Simulation summary

aqueous [TaO(C6H4O2)(OH)2(H2O)]⁻, distorted octahedral, singlet, ligand bound by 2 phenolic O; ligand, in any protonation state: catecholate | ωB97M-V/SMD//B3LYP-D4 with no outer waters | IAO net charge q(Ta): 1.87 e | intrinsic atomic orbital charge on the catecholate ligand: -1.21 e | intrinsic atomic orbital (IAO) partial charge of the oxo ligand: -0.85 e | net charge of the inner-sphere water molecule in the intrinsic atomic orbital basis: 0.11 e | mean q_IAO per OH ligand: -0.47 e | intrinsic atomic orbital (IAO) charge of the most positive hydrogen: 0.427 e
aqueous-phase [TaF3(OH)2(H2O)], S = 0 state in an octahedral environment | ωB97M-V/SMD//B3LYP-D4 with no outer waters | IAO net charge q(Ta): 2.12 e | mean q_IAO per F ligand: -0.55 e | mean q_IAO per OH ligand: -0.35 e | net charge of the inner-sphere water molecule in the intrinsic atomic orbital basis: 0.22 e | intrinsic atomic orbital (IAO) charge of the most positive hydrogen: 0.453 e
TaOCl(OH)3(H2O)⁻ (aq), six-coordinate, distorted octahedral, singlet spin state | ωB97M-V/SMD//B3LYP-D4 with no outer waters | IAO net charge q(Ta): 1.82 e | IAO partial charge on coordinated Cl: -0.74 e | mean q_IAO per OH ligand: -0.48 e | net charge of the inner-sphere water molecule in the intrinsic atomic orbital basis: 0.18 e | intrinsic atomic orbital (IAO) partial charge of the oxo ligand: -0.81 e | intrinsic atomic orbital (IAO) charge of the most positive hydrogen: 0.439 e